Simulation summary

We ran DFT (r2SCAN) on Ba2CdGa7 in P-4m2 and found that its net moment is 0.00 μB per atom.